cadmium nickel oxide CdNi3O4 [Pm-3n]
functional: r²SCAN
ΔEf: -1.1 eV per atom

AuGaSTe [Cc]
functional: r²SCAN
electron effective mass: 0.34 m₀

intermetallic YAg2Al2 [I4/mmm]
functional: GAM
remark: doubtful: it relaxed to a cell whose proportions differ from the given one's by over 8%
DOS within ~0.2 eV of EF: 0.504 states/eV per atom

intermetallic Pt5Ni2 [I4/mmm], uniaxial [110] strain of +1%
functional: HISS
remark: doubtful: the cells may be in different spin or electronic states, so their differences needn't come from the stated change
DOS within ~0.2 eV of EF: 0.460 states/eV per atom
spin polarization P close to the Fermi level: -49.40 %
maximum local spin moment: 1.018 μ_B

Zr4V5 [I4/mmm], spins ferromagnetic
functional: GGA-PBEsol
remark: doubtful
maximum local spin moment: 0.374 μ_B

Ga2BPAs2 [Imm2], +2% biaxial strain in the (001) plane
functional: TASK
hole effective mass (harmonic mean over directions): 0.194 m₀

barium strontium titanium oxide BaSr2Ti3O9 [P-3m1], uniaxial [11-20] strain of +2.4%
functional: GGA-PBEsol
average volume per atom: 12 Å3/atom

CCl3F3Si [C2/m], +0.8% uniaxial strain along [100]
functional: HSE06+D3
first-shell Cl bond distance (max.): 2.010 angstrom